Relaxed structures from a DFT study of Cu on Si's site in Si2N2O (Cmc21)

They can include metastable forms, forms that only their symmetry keeps from distorting, and reference structures, such as a clean host or a free molecule. Many lattices were held, and may come from another functional. Learned potentials proposed many of the starting structures, and made any amorphous part.

A supercell with the defect (1 Cu, 64 N, 32 O and 63 Si atoms, charge -3), relaxed in r2SCAN:
160
Lattice="4.4423 8.2515 -9.7118 -4.4423 -8.2515 -9.7118 -13.327 -2.7505 0" pbc="T T T"
N -1.957 -0.68 -18.632
Si -11.751 -3.597 -16.984
Si -10.455 -0.838 -16.997
Si -7.305 -0.806 -17.004
Si -1.576 -0.819 -16.988
O -13.326 -3.901 -16.722
O -8.878 -1.136 -16.74
N -6.359 -2.028 -16.263
N -11.367 -2.085 -16.233
N -2.488 -2.072 -16.226
N -6.943 0.704 -16.246
N -1.952 0.686 -16.222
Si -7.343 -4.687 -14.592
Si -11.746 -1.942 -14.561
Si -6.015 -1.93 -14.572
Si -2.869 -1.921 -14.56
Si -10.469 0.822 -14.572
Si -7.313 0.839 -14.575
Si -1.568 0.829 -14.562
Si -10.436 -4.682 -14.548
O -8.905 -4.206 -14.391
O -4.438 -1.575 -14.328
O -8.893 1.158 -14.341
O 0.008 1.161 -14.322
N -10.803 -6.189 -13.791
N -11.413 -3.453 -13.811
N -6.38 -3.428 -13.841
N -2.492 -3.429 -13.808
N -10.813 -0.697 -13.816
N -6.937 -0.664 -13.825
N -1.935 -0.682 -13.802
N -6.39 2.084 -13.815
N -2.483 2.073 -13.799
Cu -7.303 -6.313 -12.225
Si -10.442 -6.421 -12.075
Si -11.74 -3.605 -12.13
Si -6.06 -3.57 -12.135
Si -2.892 -3.59 -12.14
Si -10.441 -0.833 -12.14
Si -7.283 -0.802 -12.143
Si -1.57 -0.833 -12.127
Si -6.007 1.942 -12.142
Si -2.863 1.927 -12.13
Si -1.586 4.698 -12.13
Si 1.567 4.685 -12.139
O -13.325 -3.897 -11.872
O -4.453 -3.889 -11.917
O -8.863 -1.131 -11.891
O -4.437 1.58 -11.907
O -0.014 4.363 -11.882
O -9.094 -7.004 -11.573
N -15.279 -7.587 -11.381
N -11.667 -7.529 -11.417
N -10.821 -4.834 -11.386
N -11.368 -2.075 -11.393
N -2.501 -2.079 -11.384
N -6.289 -1.968 -11.413
N -10.839 0.674 -11.39
N -6.964 0.729 -11.393
N -1.942 0.682 -11.379
N -2.507 3.442 -11.38
N -6.318 3.46 -11.389
N 1.958 6.173 -11.393
N -7.05 -4.588 -11.343
Si -16.238 -10.193 -9.683
Si -14.932 -7.443 -9.7
Si -11.83 -7.409 -9.722
Si -5.979 -7.426 -9.74
Si -10.435 -4.701 -9.722
Si -7.325 -4.673 -9.745
Si -11.742 -1.933 -9.72
Si -6.018 -1.922 -9.719
Si -2.885 -1.935 -9.712
Si -10.47 0.841 -9.717
Si -7.316 0.841 -9.714
Si -1.57 0.82 -9.701
Si -5.992 3.581 -9.707
Si -2.85 3.579 -9.694
Si -1.57 6.366 -9.735
Si 1.583 6.364 -9.731
O 0.01 1.146 -9.482
O -8.893 1.161 -9.465
O 0.001 6.664 -9.479
O -13.387 -7.085 -9.36
O -4.443 -1.58 -9.433
O -4.424 3.907 -9.438
O -4.425 -7.103 -9.252
O -8.9 -4.397 -9.329
N -15.255 -8.966 -8.963
N -11.406 -8.918 -8.972
N -10.891 -6.183 -8.955
N -6.895 -6.169 -8.955
N -2.556 -3.46 -8.963
N -11.372 -3.435 -8.971
N -10.831 -0.676 -8.964
N -6.945 -0.666 -8.959
N -1.916 -0.716 -8.985
N -6.38 2.071 -8.959
N -2.485 2.066 -8.955
N -1.92 4.845 -8.993
N 1.935 4.83 -8.963
N -6.418 -3.396 -8.924
N -6.935 4.799 -8.948
Si -10.45 -6.322 -7.306
Si -7.298 -6.322 -7.315
Si -11.743 -3.588 -7.302
Si -6.038 -3.563 -7.279
Si -2.897 -3.582 -7.28
Si -10.47 -0.825 -7.288
Si -7.314 -0.82 -7.283
Si -1.547 -0.848 -7.304
Si -5.994 1.915 -7.28
Si -1.582 4.704 -7.31
Si 1.567 4.686 -7.29
Si -2.84 1.933 -7.246
O -8.879 -6.659 -7.061
O -13.304 -3.973 -7.068
O -4.427 1.57 -7.078
O -4.464 -3.896 -7.002
O -8.894 -1.14 -7.042
O -0.006 4.367 -7.048
N -1.867 0.663 -6.603
N -2.556 3.512 -6.613
N -15.291 -7.582 -6.534
N -10.797 -4.809 -6.537
N -6.946 -4.818 -6.518
N -11.399 -2.069 -6.542
N -6.403 -2.056 -6.509
N -2.499 -2.078 -6.543
N -10.842 0.684 -6.533
N -6.937 0.684 -6.524
N -6.391 3.412 -6.519
Si -10.446 -4.661 -4.863
Si -7.3 -4.674 -4.852
Si -11.792 -1.921 -4.864
Si -2.857 -1.915 -4.855
Si -10.464 0.827 -4.856
Si -1.627 0.835 -4.869
Si -6.021 -1.905 -4.84
Si -7.297 0.845 -4.841
O -8.873 -4.362 -4.592
O -4.443 -1.607 -4.623
O -0.023 1.133 -4.618
O -8.888 1.152 -4.63
N -2.67 2.011 -4.434
N -2.527 -3.454 -4.111
N -11.348 -3.412 -4.108
N -6.39 -3.425 -4.093
N -10.864 -0.675 -4.105
N -6.975 -0.682 -4.094
N -1.898 -0.722 -4.131
Si -11.772 -3.613 -2.444
Si -10.521 -0.863 -2.426
Si -7.403 -0.819 -2.426
Si -1.506 -0.825 -2.431
O -13.28 -4.159 -2.316
O -8.96 -1.28 -2.218
N -11.486 -2.083 -1.667
N -6.417 -2.037 -1.686
N -1.635 0.599 -1.639
